DFT results

amorphous HfO2 with 6.7 OH per nm², reaction OH* + FC6H4NH2 → C6H5FN* + H2O, 1.19 nm² cell / rev-vdW-DF2//r²SCAN+rVV10 (remark: not checked against measurements; one patch of a glass that a learned potential made) / energy change of reaction from isolated reactants to adsorbed products -0.19 eV / overall energy change of reaction from isolated reactants to isolated products 0.65 eV / reaction energy including product desorption, relative to the separated reactants, with the surface annealed 0.34 eV / byproduct desorption energy, E_des 0.84 eV
gaseous BMeF, name: fluoro(methyl)boron / PBE0-D3(BJ)//ωB97X-D3(BJ) / adiabatic ionization energy (AIE) 7.00 eV
reaction of VOCl3 with Si2H6 to form VO(SiH3)Cl2 and SiH3Cl in the gas phase / ωB97M-V//ωB97X-D3(BJ) (remark: not checked against measurements) / activation enthalpy ΔH‡ at 298 K for the singlet pathway from isolated reactants 131.9 kJ mol⁻¹
α-cristobalite SiO2(101) with 4.9 single silanols per nm², etch step (*O)3SiH + HCl(g) → (*O)2SiHCl + *OH (HCl breaking the Si-O back bond), 1.63 nm² cell / HSE06-D3(BJ)//r²SCAN+rVV10 with a CCSD(T) cluster correction (remark: r2SCAN+rVV10 missed its lab check on barriers) / E(TS) − E(adsorbed reactants) 1.67 eV / transition state energy ETS referenced to the free reactants 1.19 eV / Ea,rev 0.46 eV
MnP-type NiSi(010) capped with a thin melt-quenched SiC layer, layer of 44 atoms per nm², mean of 2 samples, 114 Å² surface cell / PBEsol + Boltzmann transport (remark: the same calculation in r2SCAN missed its lab check on pure metals; a learned potential made the layer) / surface diffuseness 1 − p (0 = fully specular) 0.916 / dρ/d(1/t) per surface in the thick-film limit, averaged over transport directions 19.92 μΩ cm nm / thickness-normalised excess resistivity Δρ·d for one surface of a thick film, current in the [100] direction 15.91 μΩ cm nm / thickness-normalised excess resistivity Δρ·d for one surface of a thick film, current in the [001] direction 23.94 μΩ cm nm
aqueous [Bi(NH3)6(H2O)]³⁺, capped octahedral, singlet / ωB97M-V/SMD//B3LYP-D4 with no outer waters / Bi IAO atomic charge 1.64 e / average IAO charge per NH3 ligand 0.21 e / total IAO partial charge of the H₂O ligand 0.08 e / IAO partial charge of the most positively charged hydrogen atom 0.422 e
Y single atom on free-standing 1L h-BN with a four-atom vacancy cluster (one N plus three neighbours) terminated by 6 H, one per rim atom / RPBE on r²SCAN+rVV10 geometries (remark: not checked against measurements) / penetration barrier through the sheet from the landing site 1.04 eV / permeation barrier across the sheet, referenced to the lowest-energy site 0.91 eV
[Pd(NH3)2(OH)(H2O)]⁺ dissolved in water, square planar, singlet / ωB97M-V/SMD//B3LYP-D4 with 12 explicit outer waters / total IAO charge on the outer water molecules 0.11 e